Computed values

According to GGA-PBEsol, Hf<sub>2</sub>ZrC<sub>3</sub> [No. 10] has a mean distance from C to its 6 nearest neighbours of 2.314 Å. According to GGA-PBE, Hf<sub>8</sub>C<sub>5</sub>N [No. 21] has a mean distance from C to its 6 nearest neighbours of 2.297 Å.